DFT results

With GGA-PBE, we obtain for Ta<sub>5</sub>Si<sub>3</sub> in No. 193 (in the Mo<sub>5</sub>Si<sub>3</sub> lattice) (remark: doubtful: the average over energy may be far from the value at the Fermi level itself, and can even change the other way) a density of states within about 0.4 eV of the Fermi level of 0.581 states/eV per atom. With vdW-DF, we obtain for Co<sub>5</sub>Ir in No. 38 (under 3 GPa) a density of states within about 0.2 eV of the Fermi level of 1.102 states/eV per atom, a spin polarisation near the Fermi level of -23.76 % and a largest spin moment on one atom of 1.716 μB. Calculations on AlInPAs in No. 25 (+2% [100] uniaxial strain) with GGA-PBEsol yield a hole mass (harmonic mean over directions) of 0.176 m_e, an energy relative to the unstrained cell of 2.736 meV/atom and a uniaxial stress, positive in tension of 1.828 GPa. When unstrained C (diamond, Fd-3m) is measured, the highest zone-centre phonon is 1332 cm⁻¹ (single crystal, T2g, Raman). Calculations on C in Fd-3m (-1% biaxial strain in the (001) plane) with r²SCAN (remark: without LO-TO splitting) yield a highest zone-center phonon frequency of 1349 cm⁻¹. With r²SCAN, we obtain for CuNi in No. 187 a formation energy of 0.05 eV per atom. With SevenNet-l3i5 (machine-learned potential), we obtain for ordered FeSe<sub>0.75</sub>Te<sub>0.25</sub> in No. 25 ((001) biaxial strain, ε = +2%) an energy relative to the unstrained cell of 5.060 meV/atom and a mean in-plane stress, positive in tension of 2.525 GPa. With CHGNet 0.3.0 (machine-learned potential), we obtain for alpha-CsCl in No. 221 ((001) biaxial strain, ε = +0.75%) an energy relative to the unstrained cell of 0.419 meV/atom and a mean in-plane stress, positive in tension of 0.215 GPa. Calculations on NbTaSe<sub>5</sub> in No. 107 with LDA yield a density of states within about 0.2 eV of the Fermi level of 0.527 states/eV per atom. Calculations on SnSi<sub>2</sub>O<sub>6</sub> in No. 5 with GGA-PBE yield a volume of 14.0 Å³ per atom. Calculations on VZr<sub>2</sub>HfS<sub>8</sub> in No. 156 with LAK yield a net magnetic moment of 0.08 μB per atom. Calculations on Zn<sub>3</sub>Mn in No. 123 with LAK yield a net magnetic moment of 0.00 μB per atom. Calculations on Hf<sub>4</sub>C<sub>3</sub>N in No. 166 with GGA-PBEsol yield a density of states within about 0.2 eV of the Fermi level of 0.153 states/eV per atom. With GGA-PBEsol, we obtain for CdBaC<sub>2</sub>O<sub>6</sub> in No. 166 a mean electron effective mass of 0.64 electron masses. Calculations on ordered Cd<sub>0.5</sub>Hg<sub>0.5</sub>Se in No. 115 with GGA-PBE yield an energy relative to the P3m1 structure of -2.11 meV/atom. Calculations on AlGa<sub>2</sub>InS<sub>6</sub> in No. 8 with MACE-MPA-0+D3(BJ) (machine-learned potential) yield a formation energy of -0.83 eV per atom. With GGA-PBEsol, we obtain for Ta<sub>3</sub>SbO<sub>10</sub> in No. 6 (remark: doubtful) a hole mass (harmonic mean over directions) of 4.468 m_e. With r²SCAN, we obtain for an atomically thin sheet of ordered MoTe<sub>1.5</sub>S<sub>0.5</sub> a calculated band gap of 1.12 eV. With r2SCAN+D3(BJ)-ATM, we obtain for CuAu-I-type GaSb<sub>0.5</sub>As<sub>0.5</sub> (remark: doubtful: it includes the strain energy of another functional's geometry) a formation energy of -0.28 eV per atom. Calculations on Zn<sub>4</sub>S<sub>3</sub>O in No. 8 with PBE+D3(BJ) yield a mean electron effective mass of 0.17 electron masses. With LDA (VWN), we obtain for Pt<sub>6</sub>CoMn in No. 123 a density of states within about 0.2 eV of the Fermi level of 1.375 states/eV per atom, a spin polarisation near the Fermi level of -29.82 % and a largest spin moment on one atom of 3.694 μB. With WC, we obtain for an atomically thin sheet of ZrS<sub>2</sub> (uniaxial strain ε<sub>xx</sub> = +0.75%, x ∥ shortest lattice vector) an electron affinity of 5.33 eV. Calculations on BiHfSrKO<sub>6</sub> in No. 216 ((111) biaxial strain, ε = +0.75%) with GGA-PBE (remark: doubtful) yield a hole mass (harmonic mean over directions) of 1.407 m_e. Calculations on Ru<sub>9</sub>MoNb<sub>2</sub> in No. 123 (under 2 GPa) with GGA-PBEsol yield a density of states within about 0.4 eV of the Fermi level of 1.030 states/eV per atom. In the lab, unstrained In0.5Ga0.5P (alloy, F-43m) shows a band gap of 1.9 eV (298 K, direct, random alloy (disordered Ga/In)). With HSE06@PBE, we obtain for ordered In<sub>0.5</sub>Ga<sub>0.5</sub>P in No. 156 ((0001) biaxial strain, ε = -1.6%) a calculated smallest direct gap of 1.304 eV.